Calculated properties

the gas-phase reaction Ta(NH2)3F2 + NH3 → Ta(NH2)4F + HF was studied in PW6B95-D3(BJ)//ωB97X-D3(BJ) (remark: the same calculation in ωB97M-V missed its lab check on transition metals' reaction enthalpies), where its enthalpy of reaction at 298 K equals 106.0 kJ mol⁻¹.
the gas-phase silylation Ti(CH3CH(CH3)O)4 + Si2H6 → Ti(CH3CH(CH3)O)3(SiH3) + SiH3OCH(CH3)2 was studied in PBE0-D3(BJ)//ωB97X-D3(BJ) (remark: not checked against measurements), where its enthalpy of reaction at 298 K equals 54.8 kJ mol⁻¹.
the gas-phase reaction SiH(OCH3)3 + H2 → SiH2(OCH3)2 + CH3OH was studied in PW6B95-D3(BJ)//ωB97X-D3(BJ), where its enthalpy of reaction at 298 K equals 110.3 kJ mol⁻¹.
the gas-phase protolysis Ta((CH3)3CN)(N(CH3)2)3 + (CH3)2NNH2 → Ta(CH3N(CH3)NH)((CH3)3CN)(N(CH3)2)2 + HN(CH3)2 was studied in r2SCAN-D4//ωB97X-D3(BJ) (remark: the same calculation in ωB97M-V missed its lab check on transition metals' reaction enthalpies), where its enthalpy of reaction at 298 K equals -33.1 kJ mol⁻¹.
Within ωB97M-V//ωB97X-D3(BJ), the homogeneous gas-phase step Cu(Me-amd) + Cl ⟶ Cu(CH3NC(CH3)NCH2) + HCl, with Me-amd = N,N'-dimethylacetamidinate (Me-amd: N,N'-dimethylacetamidinate) (remark: this method missed its lab check on transition metals' reaction enthalpies) is found to have an enthalpy of reaction at 298 K of -96.2 kJ mol⁻¹, a Gibbs free energy change for the reaction at 100 °C and 1 bar of -100.9 kJ mol⁻¹, a Gibbs free energy change for the reaction at 200 °C and 1 bar of -102.7 kJ mol⁻¹, a Gibbs free energy change for the reaction at 300 °C and 1 bar of -104.5 kJ mol⁻¹ and a Gibbs free energy change for the reaction at 400 °C and 1 bar of -106.4 kJ mol⁻¹.
Within PBE0-D3(BJ)//ωB97X-D3(BJ), the gas-phase reaction SiHCl2I + HI → SiCl2I2 + H2 is found to have an enthalpy of reaction at 298 K of -60.2 kJ mol⁻¹.
the gas-phase oxidative addition Rh(MeCp) + Cl2 → Rh(MeCp)Cl2 was studied in CCSD(T)//ωB97X-D3(BJ) (remark: the same calculation in ωB97M-V missed its lab check on transition metals' reaction enthalpies), where its enthalpy of reaction at 298 K equals -478.7 kJ mol⁻¹.
Within PW6B95-D3(BJ)//ωB97X-D3(BJ), the gas-phase protolysis Cu(acac)2 + HN(CH3)2 → Cu(N(CH3)2)(acac) + Hacac (Hacac: acetylacetone (enol), acac: acetylacetonate) (remark: the same calculation in ωB97M-V missed its lab check on transition metals' reaction enthalpies) is found to have an enthalpy of reaction at 298 K of 87.0 kJ mol⁻¹.
the gas-phase addition MoO2(acac)2 + SiH2Cl2 → MoO(SiH2ClO)(acac)2Cl (acac: acetylacetonate) was studied in PBE0-D3(BJ)//ωB97X-D3(BJ) (ωB97X-V for some structures) (remark: not checked against measurements), where its enthalpy of reaction at 298 K equals -9.3 kJ mol⁻¹.
Within ωB97M-V//ωB97X-D3(BJ), the gas-phase reaction between GeH4 and SiF2 yielding the insertion product GeH3SiHF2 is found to have an enthalpy of reaction at 298 K of -120.4 kJ mol⁻¹, a Gibbs free energy change for the reaction at 100 °C and 1 bar of -70.6 kJ mol⁻¹, a Gibbs free energy change for the reaction at 200 °C and 1 bar of -57.1 kJ mol⁻¹, a Gibbs free energy change for the reaction at 300 °C and 1 bar of -43.8 kJ mol⁻¹ and a Gibbs free energy change for the reaction at 400 °C and 1 bar of -30.7 kJ mol⁻¹.
the gas-phase reaction between IrH(PF3)4 and CH3 yielding Ir(PF3)4 and CH4 by abstraction was studied in PW6B95-D3(BJ)//ωB97X-D3(BJ) (remark: the same calculation in ωB97M-V missed its lab check on transition metals' reaction enthalpies; strong spin-orbit coupling is left out), where its enthalpy of reaction at 298 K equals -103.7 kJ mol⁻¹.
Within CCSD(T)//ωB97X-D3(BJ), the homogeneous gas-phase silylation step AlCl3 + Si2Cl6 → Al(SiCl3)Cl2 + SiCl4 (remark: not checked against measurements) is found to have an enthalpy of reaction at 298 K of 56.8 kJ mol⁻¹.